Computed values

- anatase TiO2, (101) film at -2% biaxial strain, space group C2/m, the ideal anatase cell's axes: GGA-PBEsol (remark: the same calculation in r2SCAN+rVV10 missed its lab check; r2SCAN+rVV10 missed a lab check of how strain shifts anatase's soft mode) soft-mode wavenumber along a 200 1/cm, ω_soft (E ∥ b) 266 1/cm, wavenumber of the soft transverse optical phonon polarised along c 342 1/cm, proportion of the ionic dielectric response along a arising from the soft phonon 0.85, fraction of the b-axis ionic permittivity due to the soft mode 0.66, relative weight of the soft mode in the phonon part of the permittivity (E ∥ c) 0.94
- rutile TiO2, (111) layer locked in plane to the WO2 lattice, C2/c space group, parent rutile cell with b ≥ a: GGA-PBEsol (remark: the same calculation in r2SCAN+rVV10 missed its lab check; r2SCAN+rVV10 missed a lab check of how strain shifts anatase's soft mode; undoped rutile TiO2 comes out much too soft) soft-mode wavenumber along a 128 1/cm, ω_soft (E ∥ b) 128 1/cm, wavenumber of the soft transverse optical phonon polarised along c 94 1/cm, proportion of the ionic dielectric response along a arising from the soft phonon 0.12, fraction of the b-axis ionic permittivity due to the soft mode 0.12, relative weight of the soft mode in the phonon part of the permittivity (E ∥ c) 0.29
- anatase-phase TiO2 in which 1 Sr and 2 Ta replace Ti atoms in a cell of 16 formula units, relaxed to zero stress, lowest-energy configuration sampled, SG C2, axes as in ideal anatase, a ≤ b: r2SCAN+rVV10 (remark: this method missed its lab check) soft-mode wavenumber along a 235 1/cm, ω_soft (E ∥ b) 235 1/cm, wavenumber of the soft transverse optical phonon polarised along c 231 1/cm, proportion of the ionic dielectric response along a arising from the soft phonon 0.21, fraction of the b-axis ionic permittivity due to the soft mode 0.21, relative weight of the soft mode in the phonon part of the permittivity (E ∥ c) 0.13
- Ruddlesden-Popper Sr3Ti2O7 supercell (2 f.u.) in which Sn replaces 2 of the Ti atoms, lowest arrangement found, stress-free, space group P21/m, the ideal Ruddlesden-Popper cell's axes a ≤ b: GGA-PBEsol (remark: the same calculation in r2SCAN+rVV10 missed its lab check) soft-mode wavenumber along a 110 1/cm, ω_soft (E ∥ b) 110 1/cm, wavenumber of the soft transverse optical phonon polarised along c 139 1/cm, proportion of the ionic dielectric response along a arising from the soft phonon 0.31, fraction of the b-axis ionic permittivity due to the soft mode 0.31, relative weight of the soft mode in the phonon part of the permittivity (E ∥ c) 0.10
- anatase-phase TiO2 in which 1 Mg and 2 Sb replace Ti atoms in a cell of 8 formula units, relaxed to zero stress, lowest-energy configuration sampled, SG P2, axes as in ideal anatase, a ≤ b: DFT-LDA (remark: the same calculation in r2SCAN+rVV10 missed its lab check) soft-mode wavenumber along a 139 1/cm, ω_soft (E ∥ b) 139 1/cm, wavenumber of the soft transverse optical phonon polarised along c 311 1/cm, proportion of the ionic dielectric response along a arising from the soft phonon 0.11, fraction of the b-axis ionic permittivity due to the soft mode 0.11, relative weight of the soft mode in the phonon part of the permittivity (E ∥ c) 0.18
- rutile TiO2 supercell (16 formula units) containing 1 oxygen vacancy and 2 Al substituting for Ti, most stable configuration found, (101)-oriented film at 50% of the strain needed to lattice-match RuO2, P1 symmetry, axes of the ideal rutile cell: DFT-LDA (remark: the same calculation in r2SCAN+rVV10 missed its lab check; the rutile cell can't hold a distortion that may lower it; for one orientation of the dopants; the cell is polar, so this may be a frozen ferroelectric's response; r2SCAN+rVV10 missed a lab check of how strain shifts anatase's soft mode; undoped rutile TiO2 comes out much too soft) soft-mode wavenumber along a 88 1/cm, ω_soft (E ∥ b) 88 1/cm, wavenumber of the soft transverse optical phonon polarised along c 62 1/cm, proportion of the ionic dielectric response along a arising from the soft phonon 0.32, fraction of the b-axis ionic permittivity due to the soft mode 0.28, relative weight of the soft mode in the phonon part of the permittivity (E ∥ c) 0.61
- Ruddlesden-Popper-type Ca2ZrO4, Pbca (No. 61), (001) film strained biaxially by +2%, axes of the Ruddlesden-Popper aristotype cell, a ≤ b: GGA-PBEsol (remark: the same calculation in r2SCAN+rVV10 missed its lab check; r2SCAN+rVV10 missed a lab check of how strain shifts anatase's soft mode) soft-mode wavenumber along a 146 1/cm, ω_soft (E ∥ b) 146 1/cm, wavenumber of the soft transverse optical phonon polarised along c 184 1/cm, proportion of the ionic dielectric response along a arising from the soft phonon 0.17, fraction of the b-axis ionic permittivity due to the soft mode 0.17, relative weight of the soft mode in the phonon part of the permittivity (E ∥ c) 0.23
- (Er, F) co-doped anatase TiO2 (1 Er_Ti + 1 F_O in 8 f.u.), lowest arrangement found, stress-free, space group Cmm2, the ideal anatase cell's axes a ≤ b: r2SCAN+rVV10 (remark: this method missed its lab check; functionals disagree on whether it's polar; the cell is polar, so this may be a frozen ferroelectric's response) soft-mode wavenumber along a 134 1/cm, ω_soft (E ∥ b) 46 1/cm, wavenumber of the soft transverse optical phonon polarised along c 261 1/cm, proportion of the ionic dielectric response along a arising from the soft phonon 0.13, fraction of the b-axis ionic permittivity due to the soft mode 0.42, relative weight of the soft mode in the phonon part of the permittivity (E ∥ c) 0.11
- rutile TiO2 supercell (16 formula units) containing 1 oxygen vacancy and 1 Ba substituting for Ti, most stable configuration found, cell and ions fully relaxed, P1 symmetry, ideal rutile axes (a ≤ b): r2SCAN+rVV10 (remark: this method missed its lab check; the rutile cell is partly reconstructed; the rutile cell can't hold a distortion that may lower it; the cell is polar, so this may be a frozen ferroelectric's response; undoped rutile TiO2 comes out much too soft) soft-mode wavenumber along a 164 1/cm, ω_soft (E ∥ b) 194 1/cm, wavenumber of the soft transverse optical phonon polarised along c 211 1/cm, proportion of the ionic dielectric response along a arising from the soft phonon 0.12, fraction of the b-axis ionic permittivity due to the soft mode 0.09, relative weight of the soft mode in the phonon part of the permittivity (E ∥ c) 0.09
- rutile TiO2, (100) film strained 50% of the way to the lattice of RhO2, space group Pnn2, the ideal rutile cell's axes: r2SCAN+rVV10 (remark: this method missed its lab check; functionals disagree on whether it's polar; the cell is polar, so this may be a frozen ferroelectric's response; r2SCAN+rVV10 missed a lab check of how strain shifts anatase's soft mode; undoped rutile TiO2 comes out much too soft) soft-mode wavenumber along a 98 1/cm, ω_soft (E ∥ b) 106 1/cm, wavenumber of the soft transverse optical phonon polarised along c 77 1/cm, proportion of the ionic dielectric response along a arising from the soft phonon 0.99, fraction of the b-axis ionic permittivity due to the soft mode 0.99, relative weight of the soft mode in the phonon part of the permittivity (E ∥ c) 1
- perovskite SrTiO3, (111) film clamped to the lattice of SrIrO3, space group Cc, pseudocubic axes a ≤ b ≤ c: DFT-LDA (remark: the same calculation in r2SCAN+rVV10 missed its lab check; functionals disagree on how polar it is; the cell is polar, so this may be a frozen ferroelectric's response; r2SCAN+rVV10 missed a lab check of how strain shifts anatase's soft mode; omits the quantum motion that keeps real SrTiO3 non-polar) soft-mode wavenumber along a 31 1/cm, ω_soft (E ∥ b) 31 1/cm, wavenumber of the soft transverse optical phonon polarised along c 31 1/cm, proportion of the ionic dielectric response along a arising from the soft phonon 0.71, fraction of the b-axis ionic permittivity due to the soft mode 0.12, relative weight of the soft mode in the phonon part of the permittivity (E ∥ c) 0.12
- rutile TiO2, (101) film strained 50% of the way to the lattice of MoO2, space group P1, the ideal rutile cell's axes: DFT-LDA (remark: the same calculation in r2SCAN+rVV10 missed its lab check; its symmetry isn't settled; r2SCAN+rVV10 missed a lab check of how strain shifts anatase's soft mode; undoped rutile TiO2 comes out much too soft) soft-mode wavenumber along a 79 1/cm, ω_soft (E ∥ b) 80 1/cm, wavenumber of the soft transverse optical phonon polarised along c 79 1/cm, proportion of the ionic dielectric response along a arising from the soft phonon 0.52, fraction of the b-axis ionic permittivity due to the soft mode 0.37, relative weight of the soft mode in the phonon part of the permittivity (E ∥ c) 0.86